According to PBEsol on HSE06 geometries, an Ag interstitial (Ag_{i}) in β-silicon nitride (charge 0, spin 1/2, about C3h symmetry, nucleus: N with 3 Si at 1.75 to 1.77 Å and 1 Ag at 2.53 Å, 2.53 Å from the atom with the most spin, mean of 3 alike) has an isotropic part of the nitrogen-14 hyperfine tensor of 11.7 MHz, a ¹⁴N anisotropic hyperfine constant b (A∥ = a + 2b) of 2.93 MHz, a ¹⁴N quadrupole coupling constant e²qQ/h of -1.84 MHz and a spin-up minus spin-down electron count in the atom's Voronoi cell of 0.062 electrons.